* Y8C3NSe4 in R-3m: PBEsol DOS near E_F (about ±0.4 eV) 0.168 states/eV per atom
* Mn5B2Ge in No. 69, sulfur replacing boron, 1/8 substitution: r2SCAN DOS near E_F (about ±0.4 eV) 0.542 states/eV per atom, maximum spin magnetic moment on a single atom 2.972 μ_B
* TaWN in P4/nmm, Zr substituting for Ta, 1 in 8: r2SCAN DOS near E_F (about ±0.4 eV) 0.251 states/eV per atom
* Rh2PtNi in No. 123, cobalt replacing nickel, 1/8 substitution: r2SCAN DOS near E_F (about ±0.4 eV) 1.106 states/eV per atom, electron spin polarization in an energy window around E_F -31.63 %, M_tot per cell 18.92 μ_B, maximum spin magnetic moment on a single atom 2.233 μ_B
* Pt2Ni2GeSi in No. 99, neutral vacancy on the silicon sublattice, calculated in a cell of 24 atoms: optB88-vdW DOS near E_F (about ±0.4 eV) 0.468 states/eV per atom
* SnGe5Si8 in No. 160, neutral germanium-on-silicon antisite (site 1 of 8), calculated in a cell of 42 atoms: PBEsol DOS near E_F (about ±0.4 eV) 0.108 states/eV per atom
* A15 Mo3Si in No. 223, sodium replacing molybdenum, 1/24 substitution: HSE06 DOS near E_F (about ±0.4 eV) 0.380 states/eV per atom
* Ca4Ag3Ge in No. 166: r2SCAN DOS near E_F (about ±0.4 eV) 0.415 states/eV per atom